Calculated properties

Formula	Symmetry	Theory	V/N [Å3/atom]
BeZn₃SeTeS₂	Pmm2	vdW-DF3-opt2	20.9
Ni₃PtAl₄	Pmmm	HSE12s	12.4